First-principles data

According to rev-vdW-DF2, cleavage of adsorbed cyclo[CH(SiI2)CHCHCHCH] into adsorbed cyclopentadienyl and adsorbed SiI2 on the mixed Ni/Si-terminated NiSi(111) surface (remark: this method missed its lab check) has a forward barrier Ea,fwd, referenced to the adsorbed reactant of 0.57 eV.

At the harmonic transition-state theory on rev-vdW-DF2 level, the reaction HCO* → CH* + O* on Mo(110) (remark: this method missed its lab check on barriers) shows a decadic logarithm of the forward rate coefficient in s⁻¹ at 200 °C of 10.3, a decadic logarithm of the forward rate coefficient in s⁻¹ at 300 °C of 10.8, a decadic logarithm of the forward rate coefficient in s⁻¹ at 400 °C of 11.2 and a log10 kb (s⁻¹ per site, unit coverages) at 300 °C of -5.7.

According to rev-vdW-DF2//r2SCAN+rVV10, octylphosphonic acid adsorbed on SiOCH model surface of methylated a-SiO2 (2.8 Si-CH3/nm², 1.4 OH/nm²) (2.90 nm² supercell) (remark: not checked against measurements; one patch of a glass that a learned potential made; the slab may have a lower form) has an adsorption energy of the intact molecule, negative when bound of -1.38 eV.

At the r2SCAN+rVV10 level, a C atom (bonded to 3 H and N; one of 2 alike) of intact adsorbed SiMe3(NMe2) on bare Al(111) surface (θ = 0.91 nm⁻²) shows a C-H bond distance of 1.09 Å, a C-N bond distance of 1.49 Å and a height h above the top non-H atom of the adsorbate-free slab of 3.3 Å.

At the B2GP-PLYP-D3(BJ)//ωB97X-D3(BJ) level, the gas-phase dissociative ionization e⁻ + GeH2(iBu) → GeH2 + iBu⁺ (rearranged) + 2 e⁻ (remark: not checked against measurements) shows a minimum energy thermochemically required for the reaction at 0 K of 8.56 eV.

At the RPBE//rev-vdW-DF2 level, CH2NH2(ads) → CH2(ads) + NH2(ads) on Si-terminated t-WSi2(112) (remark: not checked against measurements; the surface itself rearranges) shows an energy of reaction with all species adsorbed separately of -0.81 eV.

According to r2SCAN+rVV10 with PBEsol's Born charges and ε∞, a SrTiO3/BaZrO3 superlattice (perovskite structure, (001) orientation) (2 and 2 cation planes in turn, stress-free, space group Pc, pseudocubic axes a ≤ b, single domain at 0 K and fixed strain) (remark: this method missed its lab check; the cell is polar, so this may be a frozen ferroelectric's response; omits the quantum motion that keeps real SrTiO3 non-polar) has an average total (electronic + ionic) dielectric constant of 37.7, an out-of-plane static relative permittivity of 48.9, a static relative permittivity along the a axis of 32.1, a static dielectric constant along b of 32.1 and a static dielectric tensor component εcc of 48.9.

At the PBE0-D3(BJ)//ωB97X-D3(BJ) level, gaseous Al(Me-amd) (name: (N,N'-dimethylacetamidinato)aluminium) (remark: not checked against measurements; the ion is at best metastable) shows a VDE (anion) of 0.48 eV.